First-principles data

DFT (PBEsol) run on Ti3Sr2BaO9 [P-3m1, no. 164], +2.4% uniaxial deformation along [11-20], cell otherwise fixed (remark: doubtful: the result may have an error that comes from the set-up or the analysis) finished: hole mass (harmonic mean over directions) = 1.189 m_e
DFT (PBEsol) run on AlInSe2 [I-42d, no. 122] finished: hole mass (harmonic mean over directions) = 0.430 m_e
r²SCAN+D3(BJ)-ATM run on In2Si2S5O [Cm, no. 8] finished: hole mass (harmonic mean over directions) = 0.745 m_e
DFT (PBEsol) run on thortveitite-type indium germanate [C2/m, no. 12], strained +1.5% in shear between [001] and [010] finished: hole mass (harmonic mean over directions) = 1.211 m_e, energy relative to the unstrained cell = 0.577 meV/atom, shear stress = 0.933 GPa
TASK run on AlB4N5 [I-4], +3% uniaxial strain along [001] finished: hole mass (harmonic mean over directions) = 0.565 m_e
DFT (r2SCAN) run on NbCsS2 [P-6m2, no. 187] finished: hole mass (harmonic mean over directions) = 0.460 m_e, shear modulus (Hill average) = 45.68 GPa, Young's modulus (Hill average) = 113.5 GPa, elastic constant C11 = 138.4 GPa, elastic constant C12 = 49.80 GPa
SOGGA run on HfSn4S7Se3 [P3m1] finished: hole mass (harmonic mean over directions) = 0.326 m_e
DFT (r2SCAN) run on Ba4SbBr5 [C2/m, no. 12] (remark: doubtful) finished: hole mass (harmonic mean over directions) = 1.700 m_e
DFT (r2SCAN) run on Sn5Ge3O8 [P4mm, no. 99], (001)-plane biaxial strain: +1.5% finished: hole mass (harmonic mean over directions) = 2.304 m_e
hybrid DFT (HSE06) run on hexagonal strontium nickelate, +2.4% biaxial strain parallel to (11-20), zero out-of-plane strain (remark: doubtful) finished: hole mass (harmonic mean over directions) = 3.403 m_e
EV93 run on In2Sr3O5Se [P4/mmm, no. 123] (remark: doubtful) finished: hole mass (harmonic mean over directions) = 1.237 m_e
DFT (PBEsol) run on Ba2Cs2AsSb [P4mm, no. 99] finished: hole mass (harmonic mean over directions) = 0.863 m_e
hybrid DFT (HSE06) run on Ba3Sc4O9 [R-3] (remark: doubtful) finished: hole mass (harmonic mean over directions) = 1.400 m_e
SCAN run on AlLaMgO4 [Aem2, no. 39] (remark: doubtful) finished: hole mass (harmonic mean over directions) = 1.539 m_e
AM05 run on Ca2NCl (calcium nitride chloride) [R-3m, no. 166] (remark: doubtful) finished: hole mass (harmonic mean over directions) = 2.398 m_e
DFT (PBEsol) run on PbCuInS3 [Cmcm, no. 63] finished: hole mass (harmonic mean over directions) = 1.322 m_e